{"compound": "C4H4O2N2", "space_group": "No. 2", "system": "N/O site exchange, charge: 0", "method": "r2SCAN+rVV10", "formation energy of a close antisite pair [eV]": 1.94}
{"compound": "LiPdGaF6(10-10) slab", "space_group": "No. 163", "system": "terminated by half a plane of Pd2F4, with LiGaF4 beneath", "method": "DFT-r2SCAN", "calculated surface electronic gap [eV]": 1.60}